Computed values

PBE0-D3(BJ)//ωB97X-D3(BJ) predicts that the gas-phase reaction HfI4 + SiH(OSiH3)3 → Hf(Si(OSiH3)3)I3 + HI (second reactant: a molecular model of a hydride; surface modeled: silica) (remark: not checked against measurements; the saddle lies below the separated products; another of the model's groups binds in the highest saddle, which may lie too low) has an enthalpy of activation at 298 K (singlet pathway, from separated reactants) of 167.2 kJ/mol.

r²SCAN-D4//PBE0-D3(BJ) gives the gas-phase reaction SiH2(NHtBu)2 + HF → SiH2F(NHtBu) + tBuNH2 (remark: not checked against measurements; the barrier from the reactants' complex may be much higher) an enthalpy of activation at 298 K (one step, relative to separated reactants) of -8.2 kJ/mol.

PBE0-D3(BJ) gives the gas-phase reaction MoCl4(PMe3)2 + SiH4 → MoHCl3(PMe3)2 + SiH3Cl (remark: not checked against measurements; oxidative addition wasn't searched) an enthalpy of activation at 298 K (one step, relative to separated reactants) of 129.0 kJ/mol and a single-step activation entropy from isolated reactants at T = 298 K, p = 1 bar of -178 J/(mol K).

ωB97M(2)//PBE0-D3(BJ) predicts that the gas-phase reaction Ta(N(CH3)2)5 → TaH(N(CH3)2)4 + CH3NCH2 (remark: the same calculation in ωB97M-V missed its lab check on main-group barriers; the saddle lies below the separated products) has an activation enthalpy at 298 K (one step) of 152.0 kJ/mol.

ωB97M(2)//PBE0-D3(BJ) predicts that the gas-phase reaction Al(CH3CH(CH2)CH3)2F → AlH(CH3CH(CH2)CH3)F + CH3C(CH2)CH3 (remark: the same calculation in ωB97M-V missed its lab check on main-group barriers) has an activation enthalpy at 298 K (one step) of 121.4 kJ/mol.

ωB97M(2)//PBE0-D3(BJ) gives the gas-phase reaction PH2(OMe) → PH + MeOH (remark: not checked against measurements; the products need a change of spin) an enthalpy of activation at 298 K (one step) of 267.4 kJ/mol.

PBE0-D3(BJ) gives the gas-phase reaction NbF5 + H2O → NbF4(OH) + HF (remark: not checked against measurements; the saddle lies below the separated products; the barrier from the reactants' complex may be much higher) an enthalpy of activation at 298 K (one step, relative to separated reactants) of 9.1 kJ/mol and a single-step activation entropy from isolated reactants at T = 298 K, p = 1 bar of -143 J/(mol K).

ωB97M-V//ωB97X-D3(BJ) (ωB97X-V for some structures) predicts that the gas-phase reaction MoOF4 + Si(OH)(OSiH3)3 → Mo(OSi(OSiH3)3)(OH)F4 (second reactant: a molecular model of a lone silanol; surface modeled: silica) (remark: not checked against measurements) has an enthalpy of activation at 298 K (singlet pathway, from separated reactants) of 85.0 kJ/mol.

ωB97M-V//PBE0-D3(BJ) gives the gas-phase reaction AlH2(iBu) → AlH + isobutane (remark: not checked against measurements) an enthalpy of activation at 298 K (one step) of 304.0 kJ/mol, a Gibbs free energy of activation at 298 K and 1 bar (one step) of 301 kJ/mol, a Gibbs free energy of activation at 500 K and 1 bar (one step) of 299 kJ/mol and a Gibbs free energy of activation at 700 K and 1 bar (one step) of 298 kJ/mol.

r²SCAN-D4//ωB97X-D3(BJ) predicts that the gas-phase reaction HfCpCl3 + HOSiH2OSiH2OH → Hf(OSiH2OSiH2OH)Cl3 + CpH (second reactant: a molecular model of a pair of neighbouring silanols; surface modeled: silica) (remark: not checked against measurements; a proton relay through the neighboring OH wasn't searched, and can be far lower; another of the model's groups binds in the highest saddle, which may lie too low) has an enthalpy of activation at 298 K (singlet pathway, from separated reactants) of -4.3 kJ/mol.

CCSD(T)//PBE0-D3(BJ) gives the gas-phase reaction HMe-amd → CH3NCCH2 + CH3NH2 (HMe-amd: N,N'-dimethylacetamidine) (remark: the same calculation in ωB97M-V missed its lab check on main-group barriers) an activation enthalpy at 298 K (one step) of 313.0 kJ/mol.

ωB97M-V//PBE0-D3(BJ) predicts that the gas-phase reaction CoCl2 + H2 → CoHCl + HCl (remark: not checked against measurements; the saddle lies below the separated products; oxidative addition wasn't searched) has an enthalpy of activation at 298 K (one step, relative to separated reactants) of 131.1 kJ/mol, a Gibbs free energy of activation at 298 K and 1 bar (one step, relative to separated reactants) of 157 kJ/mol, a Gibbs free energy of activation at 500 K and 1 bar (one step, relative to separated reactants) of 175 kJ/mol and a Gibbs free energy of activation at 700 K and 1 bar (one step, relative to separated reactants) of 194 kJ/mol.

ωB97M-V//PBE0-D3(BJ) predicts that the gas-phase reaction Mg(Me-amd)2 + H2O → Mg(OH)(Me-amd) + HMe-amd (Me-amd: N,N'-dimethylacetamidinato) (remark: not checked against measurements; the saddle lies below the separated products; the reactants first form a complex; the barrier from the reactants' complex may be much higher) has an enthalpy of activation at 298 K (one step, relative to separated reactants) of -43.5 kJ/mol, a Gibbs free energy of activation at 298 K and 1 bar (one step, relative to separated reactants) of 4 kJ/mol, a Gibbs free energy of activation at 500 K and 1 bar (one step, relative to separated reactants) of 37 kJ/mol and a Gibbs free energy of activation at 700 K and 1 bar (one step, relative to separated reactants) of 70 kJ/mol.

PBE0-D3(BJ) predicts that the gas-phase reaction SiF3(StBu) → SiF3(SH) + Me2C=CH2 (remark: not checked against measurements) has an enthalpy of activation at 298 K (one step) of 174.7 kJ/mol and a STS − S_reactants at 298 K and 1 bar, single step of 19 J/(mol K).

CCSD(T)//PBE0-D3(BJ) gives the gas-phase reaction SnCl4 + H2S → SnCl3(SH) + HCl (remark: not checked against measurements; the barrier from the reactants' complex may be much higher) an enthalpy of activation at 298 K (one step, relative to separated reactants) of 81.6 kJ/mol.

ωB97M(2)//PBE0-D3(BJ) predicts that the gas-phase reaction Te(tBu)2 + H2O → Te(tBu)(OH) + isobutane (remark: not checked against measurements; the barrier from the reactants' complex may be much higher) has an enthalpy of activation at 298 K (one step, relative to separated reactants) of 241.3 kJ/mol.